Calculated properties

GGA-PBEsol predicts that AcLu3O4Se2 (Cm, #8) has a bulk modulus B of 111 GPa.
SG4 predicts that the Hf-Zn-Al compound HfZnAl2 (P4/mmm, #123) has a V/N of 16.2 Å^3/atom.
MACE-MPA-0 (machine-learned potential) gives lead titanium zirconium oxide (Pb2TiZrO6) (P4mm, #99) a ΔH_f of -2.51 eV atom⁻¹.
r²SCAN gives the La-Y-In-Ga compound LaYInGa (P4mm, #99) an electronic density of states near the Fermi level (within about 0.2 eV) of 0.548 states/eV per atom, a mean magnitude of the group velocity on the Fermi surface of 4.247 10⁵ m/s, an intraband plasma frequency ω_p (isotropic average) of 3.660 eV, an in-plane Drude plasma frequency of 3.895 eV, a c-axis unscreened plasma energy of 3.138 eV and a product of resistivity and electron mean free path, averaged over directions of 20.21 10⁻¹⁶ Ω m².
GGA-PBEsol predicts that CaIr2SiGe (I4mm, #107) (+1% isotropic strain within the (100) plane) has a lowest zone-center optical phonon frequency (negative if imaginary) of 120.9 cm^-1.
r²SCAN gives CuNiIn3 (P3m1) an electronic density of states near the Fermi level (within about 0.2 eV) of 0.201 states/eV per atom, an intraband plasma frequency ω_p (isotropic average) of 5.688 eV, an in-plane Drude plasma frequency of 6.061 eV, a c-axis unscreened plasma energy of 4.858 eV, a product of resistivity and electron mean free path, averaged over directions of 16.03 10⁻¹⁶ Ω m² and a product of resistivity and electron mean free path in the ab plane of 14.40 10⁻¹⁶ Ω m².
r²SCAN predicts that Pb2MnO2Cl2 (I4/mmm, #139) has a total magnetic moment per atom of 0.70 Bohr magnetons per atom.
TASK predicts that Pb2SnZnTe4 (Pm) has an electron effective mass of 0.36 m0.